Computed values

We ran r²SCAN on Ca3Pt2Ga9 (Immm) and found that its DOS at the Fermi level (SOC included) is 0.31 per eV per atom.
We ran r2SCAN+rVV10 on Sr<sub>2</sub>AgAu<sub>3</sub>Sb<sub>4</sub> (strontium silver gold antimonide) (P-4m2) and found that its DOS at the Fermi level (SOC included) is 0.29 per eV per atom.
We ran r²SCAN on Pd<sub>3</sub>Pt<sub>4</sub>Al<sub>2</sub> intermetallic (C2/m) and found that its DOS at the Fermi level (SOC included) is 0.57 per eV per atom.
We ran r²SCAN on La<sub>2</sub>IrCu<sub>3</sub>Ga<sub>4</sub> intermetallic (P-4m2) and found that its DOS at the Fermi level (SOC included) is 0.57 per eV per atom.
We ran r²SCAN on Cu<sub>4</sub>AgAu<sub>3</sub> intermetallic (I4/mmm) and found that its DOS at the Fermi level (SOC included) is 0.29 per eV per atom.
When La5AuIn4 (P4/mmm) is calculated with r²SCAN, the DOS at the Fermi level (SOC included) is 0.78 per eV per atom.
When Pd8Cu2Sn (C2/m) is calculated with r²SCAN, the DOS at the Fermi level (SOC included) is 0.60 per eV per atom.
When Rh<sub>3</sub>AuGe<sub>4</sub> (rhodium gold germanide) (Pm) is calculated with r²SCAN, the DOS at the Fermi level (SOC included) is 0.19 per eV per atom.